Q: What does GGA-PBE give for YPbPTe in P4/mmm?
A: The ΔH$_f$ is -0.75 eV per atom.

Task: estimate the revPBE result for CdPbTe$_2$ in #166.
Answer: ΔH$_f$ -0.36 eV per atom

Q: What does GGA-PBE give for Sn$_4$Pd$_{10}$CoMn$_5$ in #166?
A: The ΔH$_f$ is -0.30 eV per atom.

Q: What does revPBE+D3 give for GaS in #187?
A: The ΔH$_f$ is -0.80 eV per atom.
Experiment gives GaS (P63/mmc) a formation enthalpy of -196 kJ/mol.

Task: estimate the RPBE result for Sn$_2$CuIn in #51.
Answer: ΔH$_f$ 0.11 eV per atom

Task: estimate the GGA-PBEsol result for Sn$_2$CaLi in #216.
Answer: ΔH$_f$ -0.32 eV per atom

Q: What does SevenNet-0 (machine-learned potential) give for ordered Ga$_{1.5}$Al$_{0.5}$NAs in #8?
A: The ΔH$_f$ is -0.16 eV per atom.

Q: What does LDA give for In3Te2S in I4/mmm (remark: doubtful: it includes the strain energy of another functional's geometry)?
A: The ΔH$_f$ is -0.36 eV per atom.